First-principles data

r2SCAN predicts that Rh3Ru7La10Si10 (P-4m2) has a bulk modulus of 69 GPa.
r2SCAN gives Ti2GaGe2Sb (Cmcm) a bulk modulus of 111 GPa.
r²SCAN+U gives Ni2Ce7O16 (I4/mmm) a bulk modulus of 177 GPa.
r2SCAN gives Bi2GeWO8 (P-1) a bulk modulus of 105 GPa.
r2SCAN gives RuLiTeO6 (P-31c) a bulk modulus of 75 GPa.
r²SCAN+rVV10 predicts that Lu4PbSe3 (Pm-3m) has a bulk modulus of 82 GPa.
r2SCAN predicts that Ag3Pd (Pmm2) has a bulk modulus of 121 GPa.
r2SCAN predicts that MoGeSi (Pnma) has a bulk modulus of 197 GPa.